Calculated properties

formula	symmetry	method	volume per atom [A^3/atom]
NH4PBr4	P21	r2SCAN+D4	21
CoFeO(AsO4)	C2/c	PBE+U	12
Sm2ZnSb4	P-4m2	DFT-r2SCAN	27
NaYTe2	R-3m	DFT-r2SCAN	32
RbKHgBr4	Cmcm	DFT-r2SCAN	41
BaThF6	P-6m2	DFT-r2SCAN	15
Rb3FeCl5	Cmcm	r2SCAN+U+rVV10	28
GdAl2	P6/mmm	DFT-PBE	21
CrZn	P4/mmm	DFT-PBE	14
RbNbOCl4	P4	DFT-r2SCAN	28
MnPdO3	R-3	r2SCAN+U	11
MnFe2B3	P21/c	DFT-r2SCAN	8